| Formula | Space group | Functional | Result |
|---|---|---|---|
| Mn2O3 | R-3 | r²SCAN+U | 3d-projected electron count per Mn site in the occupied bands 4.9; normalized first moment of the occupied Mn 3d projected density of states about the VBM -4.26 eV; 2p-projected electron count per O site in the occupied bands 5.1; normalized first moment of the occupied O 2p projected density of states about the VBM -4.12 eV |
| TlSc2F7 | Cmmm | r2SCAN meta-GGA | 6s-projected electron count per Tl site in the occupied bands 1.9; normalized first moment of the occupied Tl 6s projected density of states about the VBM -1.32 eV; 6p-projected electron count per Tl site in the occupied bands 0.3; normalized first moment of the occupied Tl 6p projected density of states about the VBM -3.25 eV; 3d-projected electron count per Sc site in the occupied bands 1.0; normalized first moment of the occupied Sc 3d projected density of states about the VBM -3.81 eV |
| U₂ScK₃Se₆ | C2/m | r²SCAN+rVV10 | 4p-projected electron count per Se site in the occupied bands 4.8; normalized first moment of the occupied Se 4p projected density of states about the VBM -3.44 eV |
| Rb2Ag2VTe4 | C222 | r²SCAN+rVV10 | 4p-projected electron count per Rb site in the occupied bands 6.0; occupied Rb 4p band center relative to the Fermi level -11.85 eV; 4d-projected electron count per Ag site in the occupied bands 9.9; occupied Ag 4d band center relative to the Fermi level -4.45 eV; 3d-projected electron count per V site in the occupied bands 3.8; occupied V 3d band center relative to the Fermi level -1.85 eV |
| RuAgTlF₆ | C2 | r2SCAN meta-GGA | 6s-projected electron count per Tl site in the occupied bands 1.9; normalized first moment of the occupied Tl 6s projected density of states about the VBM -3.32 eV; 6p-projected electron count per Tl site in the occupied bands 0.3; normalized first moment of the occupied Tl 6p projected density of states about the VBM -5.00 eV; 4d-projected electron count per Ag site in the occupied bands 9.9; normalized first moment of the occupied Ag 4d projected density of states about the VBM -1.67 eV |
| InAu₂Nd | Fm-3m | r2SCAN meta-GGA | 5d-projected electron count per Nd site in the occupied bands 2.4; occupied Nd 5d band center relative to the Fermi level -2.85 eV; 5d-projected electron count per Au site in the occupied bands 9.6; occupied Au 5d band center relative to the Fermi level -4.61 eV; 5s-projected electron count per In site in the occupied bands 1.3; occupied In 5s band center relative to the Fermi level -5.62 eV |
| Pt2TeSe | R3m | r²SCAN+rVV10 | 5d-projected electron count per Pt site in the occupied bands 8.8; occupied Pt 5d band center relative to the Fermi level -3.43 eV; 5s-projected electron count per Te site in the occupied bands 1.9; occupied Te 5s band center relative to the Fermi level -11.70 eV; 5p-projected electron count per Te site in the occupied bands 4.0; occupied Te 5p band center relative to the Fermi level -3.65 eV |
| C7H8Cl3N | P21/c | r²SCAN+rVV10 | 2p-projected electron count per C site in the occupied bands 2.7; normalized first moment of the occupied C 2p projected density of states about the VBM -5.01 eV; 1s-projected electron count per H site in the occupied bands 0.6; normalized first moment of the occupied H 1s projected density of states about the VBM -5.68 eV; 2p-projected electron count per N site in the occupied bands 3.4; normalized first moment of the occupied N 2p projected density of states about the VBM -6.62 eV |
| Fe2Pd2Pt | Immm | r2SCAN meta-GGA | 3d-projected electron count per Fe site in the occupied bands 6.5; occupied Fe 3d band center relative to the Fermi level -3.59 eV; 4d-projected electron count per Pd site in the occupied bands 9.3; occupied Pd 4d band center relative to the Fermi level -3.19 eV; 5d-projected electron count per Pt site in the occupied bands 9.1; occupied Pt 5d band center relative to the Fermi level -3.73 eV |
| AlCuCoHf | P-3m1 | r2SCAN meta-GGA | 5d-projected electron count per Hf site in the occupied bands 3.2; occupied Hf 5d band center relative to the Fermi level -2.39 eV; 3d-projected electron count per Co site in the occupied bands 7.9; occupied Co 3d band center relative to the Fermi level -1.90 eV; 3d-projected electron count per Cu site in the occupied bands 9.7; occupied Cu 3d band center relative to the Fermi level -3.72 eV |
| Y7Ag3 | P63mc | r2SCAN meta-GGA | 4d-projected electron count per Y site in the occupied bands 2.0; occupied Y 4d band center relative to the Fermi level -1.18 eV; 4d-projected electron count per Ag site in the occupied bands 9.7; occupied Ag 4d band center relative to the Fermi level -5.46 eV |
| NbCsSe₃ | Cmc2₁ | r²SCAN+rVV10 | 5p-projected electron count per Cs site in the occupied bands 6.0; normalized first moment of the occupied Cs 5p projected density of states about the VBM -8.18 eV; 4d-projected electron count per Nb site in the occupied bands 3.9; 4p-projected electron count per Se site in the occupied bands 4.5; normalized first moment of the occupied Se 4p projected density of states about the VBM -2.48 eV |